First-principles data

[r2SCAN+rVV10//rev-vdW-DF2] MoCl₅(g) + 5/6 Al(CH₃)₃(g) = Mo(s) + 5/6 AlCl₃(g) + 5/2 CH₃Cl(g) (remark: this method missed its lab check, putting depositions too far uphill): electronic reaction energy = -1.29 eV, reaction free energy with each gas at 1 bar (200 °C) = -1.96 eV, reaction free energy with each gas at 1 bar (300 °C) = -2.10 eV, reaction free energy with each gas at 1 bar (400 °C) = -2.24 eV
[optB88-vdW//rev-vdW-DF2] reaction Cu(hfac)(vtms)(g) + 1/2 H2(g) → Cu(s) + Hhfac(g) + vtms(g), Hhfac: hexafluoroacetylacetone (enol), hfac: hexafluoroacetylacetonate, vtms: vinyltrimethylsilane, SiC5H12 (remark: this method missed its lab check, putting depositions too far uphill): electronic reaction energy = 0.07 eV, reaction free energy with each gas at 1 bar (200 °C) = -0.44 eV, reaction free energy with each gas at 1 bar (300 °C) = -0.55 eV, reaction free energy with each gas at 1 bar (400 °C) = -0.66 eV
[optB88-vdW//rev-vdW-DF2] reaction NiCp2(g) + 25 O3(g) → Ni(s) + 10 CO2(g) + 25 O2(g) + 5 H2O(g) (remark: this method missed its lab check, putting depositions too far uphill): electronic reaction energy = -87.87 eV, reaction free energy with each gas at 1 bar (200 °C) = -96.92 eV, reaction free energy with each gas at 1 bar (300 °C) = -98.92 eV, reaction free energy with each gas at 1 bar (400 °C) = -100.86 eV
[RPBE//rev-vdW-DF2] reaction Co(iPr-amd)2(g) + 2 SiH3CH3(g) → CoSi2(s) + 2 HiPr-amd(g) + C2H4(g) + 3 H2(g), HiPr-amd: N,N'-diisopropylacetamidine, iPr-amd: N,N'-diisopropylacetamidinate (remark: this method missed its lab check, putting depositions too far uphill): electronic reaction energy = -1.42 eV, reaction free energy with each gas at 1 bar (200 °C) = -3.32 eV, reaction free energy with each gas at 1 bar (300 °C) = -3.69 eV, reaction free energy with each gas at 1 bar (400 °C) = -4.07 eV